Computed values

DFT (r2SCAN) gives Co3Cu3Te8 [R-3m] a ρλ along the worst axis of 28.5 ×10⁻¹⁶ Ω m².

DFT (r2SCAN) predicts that La2PdAuGe2 [P-6m2] has a ρλ along the worst axis of 330 ×10⁻¹⁶ Ω m².

DFT (r2SCAN) predicts that Nb2V3Ge [P63/mmc] has a ρλ along the worst axis of 14.4 ×10⁻¹⁶ Ω m².

DFT (r2SCAN) predicts that NPdTiZr2 [P4/mmm] has a ρλ along the worst axis of 14.0 ×10⁻¹⁶ Ω m² and a transport spin polarization Pt of -11 %.

DFT (r2SCAN) gives ytterbium disilicide [P6/mmm] a ρλ along the worst axis of 22.8 ×10⁻¹⁶ Ω m².

r2SCAN+rVV10 predicts that Ag2BaGaTe4 [I-42m] has a ρλ along the worst axis of 74.5 ×10⁻¹⁶ Ω m².

r2SCAN+rVV10 predicts that AgTa4Te8 [R-3m] has a ρλ along the worst axis of 70.0 ×10⁻¹⁶ Ω m².

DFT (r2SCAN) predicts that CoNi2Ti6 [Amm2] has a ρλ along the worst axis of 25.8 ×10⁻¹⁶ Ω m².

DFT (r2SCAN) gives CaGaOSc2 [P4/mmm] a ρλ along the worst axis of 35.7 ×10⁻¹⁶ Ω m².

r2SCAN+rVV10 gives LaSTe [P4/nmm] a ρλ along the worst axis of 158 ×10⁻¹⁶ Ω m².

DFT (r2SCAN) predicts that La3NiPt3 [Imm2] has a ρλ along the worst axis of 33.8 ×10⁻¹⁶ Ω m².

DFT (r2SCAN) gives Fe6GaMn [P-6m2] a ρλ along the worst axis of 21.7 ×10⁻¹⁶ Ω m² and a transport spin polarization Pt of 50 %.